Calculated properties

alpha-Al2O3, magnesium-germanium pair (Mg_{Al}–Ge_{Al}), most stable geometry for each charge state / hybrid DFT (HSE06) (remark: the supercell may bias an open shell's anisotropy; not checked against measurements) / lowest principal value of the elastic dipole (positive if it expands the crystal) (charge +1, Fermi level at the valence band top): 6.0 eV / middle principal value of the elastic dipole (positive if it expands the crystal) (charge +1, Fermi level at the valence band top): 9.9 eV / highest principal value of the elastic dipole (positive if it expands the crystal) (charge +1, Fermi level at the valence band top): 16.4 eV
baddeleyite-type HfO2, barium-aluminum pair (Ba_{Hf}–Al_{Hf}), most stable geometry for each charge state / DD-r²SCAN (remark: not checked against measurements) / lowest principal value of the elastic dipole (positive if it expands the crystal) (charge -3, Fermi level at the valence band top): 8.7 eV / middle principal value of the elastic dipole (positive if it expands the crystal) (charge -3, Fermi level at the valence band top): 17.6 eV / highest principal value of the elastic dipole (positive if it expands the crystal) (charge -3, Fermi level at the valence band top): 39.7 eV
monoclinic ZrO2 (P21/c), niobium-fluorine pair (Nb_{Zr}–F_{O}), most stable geometry for each charge state / hybrid DFT (HSE06) (remark: the supercell may bias an open shell's anisotropy; not checked against measurements) / lowest principal value of the elastic dipole (positive if it expands the crystal) (charge +1, Fermi level at the valence band top): -6.1 eV / middle principal value of the elastic dipole (positive if it expands the crystal) (charge +1, Fermi level at the valence band top): -0.6 eV / highest principal value of the elastic dipole (positive if it expands the crystal) (charge +1, Fermi level at the valence band top): 0.5 eV